Simulation summary

(100) CaZn3Ga surface (I4mm), 8.3 Å slab by hybrid DFT (HSE06) => calculated band gap 0.0 eV
LaCO (C2/m), P substituting for C, 1 in 8 by rMS-RPBEl => M_tot per cell 0.999 μ_B, largest single-site spin moment (m_max) 0.198 μ_B
TaPt (Pmma), Vac_{Ta}^{0} defect (site 2 of 2), Ta-rich case, periodic cell with 24 atoms by hybrid DFT (HSE06) (remark: doubtful: it includes the strain energy of another functional's geometry) => defect formation energy 2.7 eV
β-GaS, Cd_{Ga} defect, 1 in every 16 substituted by HSE06+D3(BJ) (remark: doubtful: the cell isn't fully relaxed) => calculated widest gap in the density of states around EF 1.589 eV, calculated highest occupied to lowest unoccupied eigenvalue gap 0.000 eV, M_tot per cell 1 μ_B, largest single-site spin moment (m_max) 0.093 μ_B; vs experiment: undoped GaS (P63/mmc): band gap 2.5 eV
(101) La2Sb surface (P4/nmm), 16.4 Å slab by DFT (PBEsol) => density of states N(E) averaged over approximately EF ± 0.2 eV 1.351 states/eV per atom
(010) LaAsS surface (Pnma), 7.9 Å slab by r2SCAN+D3(BJ)-ATM => electron affinity 4.3 eV
ZrNbW2N4 (P-6m2), W_{Nb}^{0} defect, 32-atom host supercell by HISS => density of states N(E) averaged over approximately EF ± 0.4 eV 0.229 states/eV per atom
(110) IrNiSi surface (F-43m), 3.8 Å slab by v2-sregTM => workfunction 5.2 eV
GeSbSe (C2/m), sheet, 1 monolayer by r2SCAN+D3(BJ) => E_f 0.0 eV per atom
(100) SrSeO3 surface (Pnma), 18.7 Å slab by r2SCAN+D3(BJ)-ATM => electron affinity 1.6 eV
Al2BAs3 (Imm2) by HSE12 => calculated band gap 1.7 eV
ilmenite-type CuVO3 (R-3), Ru_{Cu} defect, 1 in every 8 substituted by r2SCAN+D3(BJ)-ATM => M_tot per cell 1 μ_B, largest single-site spin moment (m_max) 0.528 μ_B